[r²SCAN with HSE06 band edges] zinc-blende CdS [F-43m], interstitial Fe (remark: further charges may be stable): E_ZPL (hole capture, initial charge +1) = 1.49 eV, E_rel (h⁺ capture at q = +1) = 0.87 eV, average phonon energy for hole capture in charge state +1 = 19 meV, Huang–Rhys factor S (lower bound, hole capture, q = +1) = 45.5, classical activation barrier to radiationless hole capture at a centre of charge +1 = 0.11 eV, emission maximum assuming radiative hole capture by a center of charge +1 = 0.61 eV
[r²SCAN with HSE06 band edges] AlCuTeS [No. 9], v_Te center: zero-phonon energy for electron capture at a centre of charge 0 = 1.26 eV, structural relaxation energy after a defect of charge 0 captures an electron = 1.32 eV
[r²SCAN with HSE06 band edges] half-Heusler titanium cobalt antimonide, v_Ti center: E_ZPL (hole capture, initial charge -3) = 0.94 eV, E_rel (h⁺ capture at q = -3) = 0.17 eV, average phonon energy for hole capture in charge state -3 = 28 meV, Huang–Rhys factor S (lower bound, hole capture, q = -3) = 6.1, classical activation barrier to radiationless hole capture at a centre of charge -3 = 0.88 eV, emission maximum assuming radiative hole capture by a center of charge -3 = 0.77 eV
[r²SCAN with HSE06 band edges] Bi2ZnZrO6 [R3], N on O's site, site 9b at 0.1 0.73 0.28: zero-phonon energy for electron capture at a centre of charge 0 = 2.83 eV, structural relaxation energy after a defect of charge 0 captures an electron = 0.87 eV, average phonon energy for electron capture in charge state 0 = 45 meV, lower bound on the Huang–Rhys factor S for electron capture in charge state 0 = 19.2, classical CC-diagram barrier to nonradiative electron trapping by a defect of charge 0 = 1.11 eV, peak photon energy emitted if electron capture by the 0 charge state is radiative = 1.96 eV